{"formula": "bare TiN(100) surface", "case": "reaction [C7H6O]* + Mo(CO)6 → [C7H6O]Mo(CO)5* + CO at a full inhibitor layer of benzaldehyde (bound by benzaldehyde → benzaldehyde*; 2.2 per nm²), less one molecule per cell,, 1.78 nm² supercell, gas pressure 10 Pa", "xc": "transition-state theory on optB88-vdW//r²SCAN+rVV10", "remark": "not checked against measurements; with estimated vibrations", "log10 of the reactive sticking coefficient at 250 °C": -0.7}
{"formula": "a-SiO2 (4.1 OH/nm²)", "case": "reaction O-H* + HfCl4 → O-HfCl3* + HCl at a full inhibitor layer of bis(dimethylamino)dimethylsilane (bound by SiMe2(NMe2)2 + H* → SiC4H12N* + C2H7N; 2.1 per nm²), 1.45 nm² supercell, gas pressure 10 Pa", "xc": "transition-state theory on r²SCAN+rVV10", "remark": "not checked against measurements; from a constrained structure, not a true saddle; one patch of a glass that a learned potential made; the slab has a lower form; the top may be a constrained point on the way into the layer; with estimated vibrations", "log10 of the reactive sticking coefficient at 250 °C": -0.1}
{"formula": "amorphous HfO2 with 6.7 OH per nm²", "case": "reaction O-H* + Hf(NMe2)4 → O-Hf(NMe2)3* + HNMe2 (Hf(NMe2)4 = tetrakis(dimethylamido)hafnium) at a full inhibitor layer of 1,2-ethanedithiol (bound by ethanedithiol + OH* → C2H5S2* + H2O; 3.3 per nm²), less one molecule per cell,, 1.19 nm² cell, gas at 10 Pa", "xc": "transition-state theory on ωB97M-V//r²SCAN+rVV10", "remark": "not checked against measurements; from a constrained structure, not a true saddle; one patch of a glass that a learned potential made; with estimated vibrations", "log10 of the reactive sticking coefficient at 250 °C": 0.0}